## rhombohedral K<sub>3</sub>SbTe<sub>3</sub> (R3m, rhombohedral)
DFT-LDA results
formation energy: -0.73 eV per atom

## tetragonal YLuTaAsO<sub>8</sub> (I-4m2, tetragonal)
GGA-PBEsol results
formation energy: -2.79 eV per atom

## cubic Al<sub>8</sub>AsN<sub>7</sub> (F-43m, cubic)
PET-OMat-S (machine-learned potential) results
formation energy: -1.07 eV per atom

## rhombohedral Mg<sub>2</sub>LaBiO<sub>6</sub> (magnesium lanthanum bismuth oxide) (R-3, rhombohedral)
r²SCAN results
formation energy: -2.35 eV per atom

## monoclinic Ca<sub>4</sub>P<sub>2</sub>IBr (P2/m, monoclinic)
LAK results
formation energy: -1.73 eV per atom

## monoclinic Ge<sub>4</sub>S<sub>3</sub>Te (C2/m, monoclinic)
GGA-PBEsol results
formation energy: -0.20 eV per atom

## tetragonal NaAlSiSe<sub>4</sub> (I-4, tetragonal)
AM05 results
formation energy: -0.76 eV per atom

## rhombohedral Ag<sub>2</sub>TlPBr<sub>6</sub> (R-3, rhombohedral)
MACE-MPA-0 (machine-learned potential) results
formation energy: -0.54 eV per atom

## tetragonal Li<sub>2</sub>Be<sub>2</sub>PSb (P4mm, tetragonal)
WC results
formation energy: -0.38 eV per atom

## orthorhombic SnGeSi<sub>2</sub>O<sub>8</sub> (Cmm2, orthorhombic)
HSE results
formation energy: -2.13 eV per atom

## SnPbAuI7 (P1)
DFT-LDA results
formation energy: -0.71 eV per atom

## tetragonal MnInGaTe<sub>4</sub> (manganese indium gallium telluride) (I-4, tetragonal)
HSE results
remark: not the ground state
formation energy: -0.53 eV per atom

## hexagonal Mg<sub>2</sub>Ga intermetallic (P6<sub>3</sub>/mmc, hexagonal)
HSE results
remark: doubtful: it includes the strain energy of another functional's geometry
formation energy: -0.04 eV per atom
measured: Mg2Ga (P-62c): formation enthalpy -35.1 kJ/mol (referred to solid Mg and solid Ga)

## In2Al3As4Sb (Cm)
GGA-PBEsol results
formation energy: -0.28 eV per atom

## Al6P3SbAs2 (Cm)
PBEsol+D3(BJ) results
remark: doubtful: it includes the strain energy of another functional's geometry
formation energy: -0.34 eV per atom

## CsNa2LaCl6 (R3)
HSE results
formation energy: -2.22 eV per atom